DFT results

LaPbO (P4/nmm, tetragonal) by rev-vdW-DF2 (remark: doubtful) -> DOS within ~0.4 eV of E_F 0.308 states/eV per atom